r2SCAN gives intermetallic Sc$_2$CuAl$_3$ (R$\bar{3}$m, #166) a Fermi-level density of states of 0.66 per eV per atom. r2SCAN gives intermetallic La$_3$Ga$_3$Al$_2$ (Cmcm, #63) a Fermi-level density of states of 0.40 per eV per atom. r2SCAN predicts that Cu$_5$Si (copper silicide) (Cm, #8) has a Fermi-level density of states of 0.30 per eV per atom. r2SCAN predicts that intermetallic Ag$_2$Ga$_2$Bi (P4/mbm, #127) has a Fermi-level density of states of 0.36 per eV per atom. r2SCAN gives Y$_2$ThSi$_4$ (yttrium thorium silicide) (Immm, #71) a Fermi-level density of states of 0.36 per eV per atom. r2SCAN predicts that Cr2Rh8Pt (C2/m) has a Fermi-level density of states of 1.04 per eV per atom. r2SCAN predicts that La2Pd6BAs (R-3m) has a Fermi-level density of states of 0.30 per eV per atom. r2SCAN predicts that Ni$_2$RhGe (nickel rhodium germanide) (Fmmm, #69) has a Fermi-level density of states of 0.52 per eV per atom.